Pd3NiSi4 (Pm), substitutional Ge impurity at the Si site (Ge_Si) (site 2 of 4), site fraction 1/16; r²SCAN+SOC; electronic density of states near the Fermi level (within about 0.4 eV): 0.281 states/eV per atom
ScCr6Ge6 (P6/mmm), (10-11) face, 3.8 Å thick film; r²SCAN (remark: doubtful: the cells may be in different spin or electronic states, so their differences needn't come from the stated change); average nearest-neighbour interatomic distance: 2.325 Å; film thickness measured between the outermost atomic centers: 4.642 Å; shortest interatomic distance d_min: 2.120 Å